Simulation summary

formula, space group, system, method, defect formation energy [eV]
ordered In0.8Al0.2P0.8Sb0.2, Imm2, "neutral Li_i, 30-site supercell, all Δμ = 0 relative to the elemental phases", SevenNet-l3i5 (machine-learned potential), -0.54